amorphous Al2O3 surface with an OH density of 7.2 nm⁻², reaction [C2H5O]* + MoO2Cl2 → Cl* + [C2H5O]MoO2Cl at a full inhibitor layer of ethanol (bound by EtOH + OH* → C2H5O* + H2O; 5.4 per nm²), at a gas pressure of 10 Pa, in a 1.11 nm² simulation cell | transition-state theory on ωB97M-V//r2SCAN+rVV10 (remark: not checked against measurements; an unconfirmed saddle; one patch of a glass that a learned potential made; the slab has a lower form; with estimated vibrations) | Arrhenius activation energy of the reaction from the adsorbed state (400 °C): 0.58 eV | log10 of the rate constant of the reaction from the adsorbed state in s⁻¹ (400 °C): 8.9 | log10 of the reverse rate constant in s⁻¹ (400 °C): 10.6 | log10 of the reaction probability per collision (400 °C): -2.0
Si at the Cu/TiN coincidence phase boundary with (111) planes facing each other and N-terminated TiN, 1 solute per 0.66 nm², 4:3 surface unit cell match, twist angle 30°, TiN strain -2.4% and -2.4% | r2SCAN (remark: not checked against measurements; an idealized interface, with no sites tried inside the TiN) | segregation energy from a substitutional site in bulk Cu (negative if bound) (most stable site): -0.25 eV
H-atom loss on electron ionization of gaseous InHF2 (products: InF2⁺ + H + 2 e⁻) | r2SCAN-D4//ωB97X-D3(BJ) (remark: not checked against measurements) | thermochemical threshold energy at 0 K: 11.88 eV
reaction Co(tmeda)* → Co* + tmeda* on Si-terminated CoSi2(111) precovered with 2.7 Co per nm², 1.12 nm² cell, tmeda: tetramethylethylenediamine | harmonic transition-state theory on optB88-vdW//rev-vdW-DF2 (remark: the same calculation in rev-vdW-DF2 missed its lab check on clean surfaces' barriers; the barrier may be far too high, as the path may not begin at the reactant's lowest pose) | log10 of the forward rate constant in s⁻¹ (200 °C): 1.3 | log10 of the forward rate constant in s⁻¹ (300 °C): 3.5 | log10 of the forward rate constant in s⁻¹ (400 °C): 5.0 | log10 of the backward rate constant in s⁻¹ (300 °C, per site at unit coverages): 3.9
4H-SiC/SiO2 heterostructure formed on the polar faces (model no. 3), C atom (bonded to 4 Si at 1.88 to 2.02 Å; 2.0 Å from the defect's centre; 1.2 Å into the 4H-SiC from the interface at the Si face (0001) of 4H-SiC) at a Si dangling bond (backed by three C) (charge -1; 0.4 Å into the 4H-SiC from the interface at the Si face (0001) of 4H-SiC) in a stack | PBEsol ΔSCF on HSE06 geometries (remark: atoms' shifts narrowly missed their lab check; one small model of the interface) | core-level C 1s binding-energy shift (relative to the mean line inside the 4H-SiC without the defect): -0.51 eV | initial-state part of the C 1s shift (relative to the mean line inside the 4H-SiC without the defect): -0.44 eV | final-state (screening) part of the C 1s shift (relative to the mean line inside the 4H-SiC without the defect): -0.07 eV
charge-compensated W-doped polar orthorhombic HfO2 (Pca2_1) with W on 6.25% and vacancies on 3.12% of the cation sites, zero stress, one Hf29W2O64 SQS supercell, coherent switching, oxygen moving across the cation planes, Pbcm pathway | r2SCAN+rVV10 | mean travel of the anions relative to the cations: 0.682 Å | effective charge of an anion over its travel: -2.06 e
180° DW on (100) in o-HfO2 (Pca21), -3% biaxial strain ⊥ polar axis, tetragonal motif kept, polar layers shifted half a cell | HSE06 on r2SCAN+rVV10 geometries (remark: not checked against measurements) | wall energy: 568.3 mJ/m²
ZrO2 in the antipolar Pbca structure with a cation-site Ge doping level of 6.25%, -1% biaxial strain relative to the polar phase's (001) plane, lowest-energy orientation for this phase, one Zr30Ge2O64 SQS cell | HSE06 on r2SCAN+rVV10 geometries (remark: not checked against measurements) | highest filled level relative to the polar Pca21 film's (aligned at the anions): 0.09 eV | lowest empty level relative to the polar Pca21 film's (aligned at the anions): -0.34 eV
non-crystalline Ga-Zn oxide of metal composition Ga:Zn = 1:5, O atom (bonded to 1 Ga and 2 Zn; 3.93 Å from the defect) at interstitial H (charge +1; as a hydroxyl; nearest metals Zn at 2.4 Å, Zn at 2.4 Å, Zn at 2.6 Å, Zn at 2.8 Å and Zn at 2.8 Å) | LAK on r2SCAN geometries (remark: such values missed their lab check; a learned potential made the glass; includes a lasting rearrangement of the glass) | quadrupole coupling C_Q of ¹⁷O: 5.00 MHz
free-standing (100) slab of antipolar orthorhombic (Pbca) Hf0.5Zr0.5O2 with 3 cation layers, bare slab with cations ordered in alternating Hf and Zr planes, Miller indices for a 10.0 × 5.2 × 5.1 Å cell | PBEsol on r2SCAN+rVV10 geometries (remark: not checked against measurements) | energy of the crystal that it was cut from relative to the bulk monoclinic (P21/c) phase: 40.9 meV per cation
F dopant at the O site of amorphous In-Zn-O with cation ratio In:Zn = 1:2, mean over 3 sites with 3 Zn around the defect's anion, Fermi level at the conduction band minimum, against ½F2 and ½O2 | HSE06 (remark: a learned potential made the glass; not checked against measurements; the sites that gave a value needn't be typical; some sites trap no further electrons; some of its traps are shallow in r2SCAN, and may ionise in a larger cell) | formation energy (charge -1): 0.63 eV
gaseous VMe4, name: tetramethylvanadium | B2GP-PLYP-D3(BJ)//ωB97X-D3(BJ) (remark: not checked against measurements) | vertical ionization energy: 7.00 eV | adiabatic ionization energy: 6.83 eV | vertical electron affinity: 0.96 eV | adiabatic electron affinity: 1.43 eV